Computed values

With r2SCAN + SOC, we obtain for electrons in C16H16CdN6O8 (P-1) (remark: The electrons are so heavy that they may hop rather than move in bands, which the calculation assumes) a Seebeck coefficient at 300 K and a carrier concentration of 1e+18 cm⁻³ of -735 μV K⁻¹, a Seebeck coefficient at 300 K and a carrier concentration of 1e+19 cm⁻³ of -537 μV K⁻¹, a Seebeck coefficient at 300 K and a carrier concentration of 1e+20 cm⁻³ of -338 μV K⁻¹ and a Seebeck coefficient at 300 K and a carrier concentration of 1e+21 cm⁻³ of -128 μV K⁻¹. With r²SCAN, we obtain for Zn₄B₆O₁₂Te (I4̄3m, no. 217) a maximum phonon frequency of 1135 cm-1, a highest LO phonon frequency at Γ of 1118 cm-1, an average phonon wavenumber of 556 cm-1, a Θ_D from the first moment of the phonon DOS of 1067 K, a largest phonon band gap of 14 cm-1 and a vibrational energy at 0 K of 103.4 meV/atom. With r²SCAN, we obtain for Li₃PS₄ (Pmn2₁, no. 31) (remark: signs depend on the cell's orientation) a piezoelectric strain coefficient d15 of 6.7 pC/N, a piezoelectric strain coefficient d24 of 9.2 pC/N, a piezoelectric strain coefficient d31 of 6.0 pC/N, a piezoelectric strain coefficient d32 of 3.4 pC/N and a piezoelectric strain coefficient d33 of -8.4 pC/N. With r²SCAN, we obtain for Y4N2Te2S (C2/m) (at 600 K) an intragrain lattice thermal conductivity along a for a grain size of 100 nm of 1.7 W/m·K, an intragrain lattice thermal conductivity along b for a grain size of 100 nm of 2.3 W/m·K and a single-grain lattice thermal conductivity κ_l (c axis, 100 nm grain) of 1.5 W/m·K. Calculations on p-type conduction in AgCuZrTe₃ (C2/m, no. 12) with r2SCAN + SOC (remark: The undoped crystal's own electrons and holes change the coefficient by 10 μV/K or more up to 10¹⁸ per cm³ at 300 K, up to 10¹⁹ at 600 K and up to 10²⁰ at 900 K, and the second set's often at heavier doping and lower temperature too. Those values hang on the gap, and on giving electrons and holes the same relaxation time. r2SCAN usually makes a gap too narrow. HSE06 gives these bands a gap of 0.54 eV) yield a Seebeck coefficient at 300 K and a carrier concentration of 1e+18 cm⁻³ of 392 μV K⁻¹, a Seebeck coefficient at 300 K and a carrier concentration of 1e+19 cm⁻³ of 221 μV K⁻¹, a Seebeck coefficient at 300 K and a carrier concentration of 1e+20 cm⁻³ of 84 μV K⁻¹ and a Seebeck coefficient at 300 K and a carrier concentration of 1e+21 cm⁻³ of 34 μV K⁻¹. Calculations on BiFeO₄ (I4₁md, no. 109) (temperature: 600 K) with r2SCAN+U yield a lattice component of thermal conductivity (κ_l) of 5.2 W/m·K, an isotopically pure κ_ph of 5.2 W/m·K, a lattice contribution to the thermal conductivity with 100 nm grains of 3.9 W/m·K, a phononic thermal diffusivity of 1.6 mm²/s, a heat capacity at constant volume (C_v) of 3.19 MJ/(m³ K) and a heat-capacity-weighted anharmonic linewidth-to-frequency ratio in percent of 4.1. With r2SCAN+U and HSE06, we obtain for MnHfO₄ (P2/c, no. 13) a total (electronic + ionic) dielectric constant of 25.0. With r2SCAN+U and HSE06, we obtain for BaNiF5 (P212121) an electronic dielectric constant of 2.67, a lattice contribution to the permittivity ε_latt of 5.22, an optical refractive index of 1.63, a Δn of 0.035, a below-gap reflectance of 0.058 and an electronic polarizability of 8.08 Å³ per formula unit.